Computed values

B$_{2}$AsN (#115) | MACE-MPA-0+D3(BJ) (machine-learned potential) | energy of mixing from BN and BAs in the F-43m structure: 699.1 meV/atom